Compound  Symmetry  Case  Functional  Ionization energy [eV]
(100)-oriented MnOHCl surface  Pnma, orthorhombic  outermost layer OHCl, subsurface Mn, from the bulk band edges  HSE06 hybrid DFT  6.91
(20-1)-oriented As5Te7I surface  Cm, monoclinic  outermost layer Te, subsurface Te and As, from the bulk band edges  HSE06 hybrid DFT  4.77
lanthanum copper oxide La4CuO7  C2/m, monoclinic  (20-1) face, outermost layer O, subsurface La, from the bulk band edges  HSE06 hybrid DFT  5.17
ThSe2 (thorium diselenide)  Pnma, orthorhombic  (011) face, outermost layer Se, subsurface Se and Th, from the bulk band edges  HSE06 hybrid DFT  5.74
BaCaVO(PO4)2  P21/c  (10-2) surface, ending in Ba over O, from the bulk band edges  r2SCAN+U  4.52
(11-1)-oriented In2CuAgTe2Se2 surface  C2, monoclinic  outermost layer Ag, subsurface Te, from the bulk band edges  r2SCAN+rVV10  5.04
(331)-oriented antifluorite rubidium sulfide surface  -  outermost layer Rb, subsurface S, from the bulk band edges  HSE06 hybrid DFT  3.87
(100)-oriented PdSiS3 surface  C2/m, monoclinic  outermost layer S, subsurface S and Pd, from the bulk band edges  r2SCAN+rVV10  6.12
(100)-oriented cubic antiperovskite BiSr3N surface  -  outermost layer half a layer of Sr2N, subsurface SrBi, from the bulk band edges  r2SCAN+rVV10  2.05
SrAl2S4  Fddd  (010) surface, ending in S over Al, from the bulk band edges  r2SCAN meta-GGA  7.31
CaZnSbF  P4/nmm  (100) surface, ending in CaZnSbF over CaZnSbF, from the bulk band edges  HSE06 hybrid DFT  3.73
copper nickel oxide CuNi3O4  Cmmm, orthorhombic  (010) face, outermost layer O, subsurface 2 Ni, from the bulk band edges  HSE06 hybrid DFT  5.35
Sr2Cu2CoO2Se2  I4/mmm  (001) surface, ending in half a plane of Cu over Se, from the bulk band edges  HSE06 hybrid DFT  5.57
(10-10)-oriented cinnabar-type mercuric oxide surface  -  outermost layer O, subsurface Hg, from the bulk band edges  r2SCAN+rVV10  6.61
lithium niobium fluoride Li2NbF6  P-31m, trigonal  (10-11) face, outermost layer F, subsurface F and Li, from the bulk band edges  HSE06 hybrid DFT  6.25
strontium lanthanum rhodium oxide SrLa2RhO6  P21/c, monoclinic  (10-1) face, outermost layer O, subsurface O, O and La, from the bulk band edges  HSE06 hybrid DFT  4.80
(0001)-oriented SiP2Se6 surface  R3, rhombohedral  outermost layer 3 Se, subsurface P, from the bulk band edges  r2SCAN+rVV10  5.92
(001)-oriented CuC4N2H4Cl2 surface  C2/m, monoclinic  outermost layer Cl, subsurface 2 H, from the bulk band edges  HSE06 hybrid DFT  8.07
(01-1)-oriented Yb2(C2O4)(HPO3)2·4H2O surface  P-1, triclinic  outermost layer H, subsurface OH, from the bulk band edges  r2SCAN meta-GGA  7.64
(011)-oriented Ba3Ge2B6O16 surface  P-1, triclinic  outermost layer O, subsurface O and B, from the bulk band edges  HSE06 hybrid DFT  7.60
sodium copper zirconium fluoride NaCuZr2F11  P-1, triclinic  (001) face, outermost layer half a layer of Na, subsurface F, from the bulk band edges  HSE06 hybrid DFT  9.39
(111)-oriented B20 RuGe surface  P213, cubic  outermost layer Ge, subsurface 3 Ru, from the bulk band edges  r2SCAN meta-GGA  4.92
NiGa2O4  P4122  (100) surface, ending in half a plane of O over half a plane of Ga2O2 and NiGa3O4, from the bulk band edges  HSE06 hybrid DFT  7.85
Sr2Fe2OSe2F2  I4/mmm  (001) surface, ending in half a plane of Se over Fe2O, from the bulk band edges  HSE06 hybrid DFT  6.96